## S-for-N substitution at an N dangling-bond site back-bonded to two Si, near the Si3N4/Si(001) interface, in the amorphous Si3N4, 0.4 Å away from interface 1
DFT (r2SCAN) results
remark: one site in one model; one charge is only metastable; its depth differs with its charge; the same calculation in HSE06 missed its lab check
defect level (+2/0) above EV of silicon: -1.21 eV
defect level (+1/0) above EV of silicon: -1.94 eV